At the r2SCAN+rVV10 level, TaW2ZrSe5S3 in Pm, no. 6 (remark: doubtful: it includes the strain energy of another functional's geometry) shows an energy relative to the composition-weighted average of TaW2ZrS8 and TaW2ZrSe8 in their Pmm2 forms of 7.478 meV per atom.
According to MACE-MPA-0 (machine-learned potential), TaW2ZrSe6S2 in Pm, no. 6 (remark: doubtful: it includes the strain energy of another functional's geometry) has an energy relative to the composition-weighted average of TaW2ZrS8 and TaW2ZrSe8 in their Pmm2 forms of 8.016 meV per atom.
At the LDA level, TaW2ZrSeS7 in Pm, no. 6 (remark: doubtful: it includes the strain energy of another functional's geometry) shows an energy relative to the composition-weighted average of TaW2ZrS8 and TaW2ZrSe8 in their Pmm2 forms of 2.437 meV per atom.